DFT results

rev-vdW-DF2 predicts that Si(CH3)(CHCH2) adsorbate on Al/Cu-terminated θ-phase CuAl2(101) (remark: the surface itself rearranges) has a nearest surface Al distance from adsorbate C of 2.01 Å, a nearest surface Cu distance from adsorbate C of 2.35 Å, a nearest surface Cu distance from adsorbate Si of 2.31 Å, a nearest surface Al distance from adsorbate Si of 2.52 Å, an intra-adsorbate C–C bond length of 1.54 Å and a d_C–Si of the adsorbed species of 1.89 Å.
rev-vdW-DF2 gives Al(acac)I2 adsorbed on Al-terminated Ni2Al3(10-11) (acac: acetylacetonate) (remark: some starts fell apart, so it may be short-lived) a nearest surface Al distance from adsorbate C of 2.21 Å, a nearest surface Al distance from adsorbate O of 1.92 Å, a nearest surface Al distance from adsorbate I of 2.94 Å, a longest C-C bond length in the adsorbate of 1.51 Å, a length of the longest Al-O bond within the adsorbed species of 1.82 Å and a length of the longest C-O bond within the adsorbed species of 1.49 Å.
rev-vdW-DF2 predicts that CH3CH(CH2)NH2* on Al-terminated NiAl(100) has a nearest surface Al distance from adsorbate C of 2.03 Å, a nearest surface Al distance from adsorbate N of 2.03 Å, a longest C-C bond length in the adsorbate of 1.53 Å and a d_C–N of the adsorbed species of 1.51 Å.